Computed values

Task: estimate the PBEsol+DMFT result for CoPt(001) surface (P4/nmm) (14.4 Å film).
Answer: largest persistent d-electron local moment in the paramagnet 1.267 μB, maximum instantaneous local moment of a d shell 1.790 μB and mass enhancement factor 2.844

Task: estimate the DFT (LDA) result for a substitutional B impurity at the P site (site 1 of 2) in La5P4S (C2/m) (1 in 12).
Answer: mean density of states in a window of roughly ±0.4 eV centred on EF 0.305 states/eV per atom

Q: What does DFT (r2SCAN) give for a substitutional H impurity at the O site (4-fold site) in ferroelectric orthorhombic ZrO2 (6.25% H)?
A: The total spin moment per cell is 0.999 μB and the largest atomic spin magnetic moment is 0.183 μB.

Q: What does DFT (PBEsol) give for a neutral Ga-site vacancy (8-fold site) in FeCo4Ga3 (P4/mmm) (32-atom cell)?
A: The mean density of states in a window of roughly ±0.4 eV centred on EF is 0.612 states/eV per atom, the electron spin polarization in an energy window around EF is -9.62 % and the largest atomic spin magnetic moment is 2.827 μB.